crystal, system, theory, remark, optical effective mass of the holes [m_e], unscreened plasma energy [eV]
"c-BN:C (F-43m) with C_N on 3.12% of N sites, 2.7×10²¹ cm⁻³", "non-SOC calculation, ordered array of charge-neutral dopants, undoped r2SCAN cell parameters, dopant point group -43m", TASK on r2SCAN geometries, "the same calculation in HSE06 missed its lab check; another form is close in energy, and other methods may prefer it", 0.743, 2.22
"GaP:Ge (F-43m, [Ge] = 1.5×10²¹ cm⁻³, 6.25% of the P sublattice)", "periodic charge-neutral doping, pristine r2SCAN lattice constants, SOC not included", TASK on r2SCAN geometries, "the same calculation in HSE06 missed its lab check; the mass is rough, as the band is strongly mixed", 0.450, 2.17
ZnTe (F-43m) with Sb on 6.25% of the Te sites (1.1×10²¹ cm⁻³), "periodic array of neutral dopants, at the undoped r2SCAN+rVV10 lattice, no spin-orbit coupling", r²SCAN, "the same calculation in HSE06 missed its lab check; the mass is rough, as the band is strongly mixed", 0.528, 1.70